According to DFT-r2SCAN, a Zn atom (bonded to 4 O; 3.80 Å from the defect) at interstitial H (charge -1; as a hydroxyl; nearest metals In at 2.6 Å, In at 2.7 Å, Ga at 2.8 Å, In at 2.8 Å and In at 3.0 Å) in amorphous InGaZnO4 (cooled at 270 K/ps) (remark: not checked against measurements; a learned potential made the glass; metals trap two of the electrons, and in HSE06 such forms are almost never as stable as charge +1; includes a lasting rearrangement of the glass; without the cell's charged background, about 0.2 eV higher per unit of positive charge; with the core hole its sign may differ) has an initial-state Zn 1s binding-energy shift (relative to its element's mean in the defect-free film) of -0.90 eV and an initial-state Zn 1s binding-energy shift (relative to the same atom without the defect) of -0.28 eV.